Calculated properties

## wurtzite AlN in P6₃mc, #186, Pd_Al, q = -2, S = 1/2, approximate Cs symmetry
HSE06 results
net spin on all the Al atoms: 0.03 electrons
net spin on all the N atoms: 0.26 electrons
net spin on all the Pd atoms: 0.72 electrons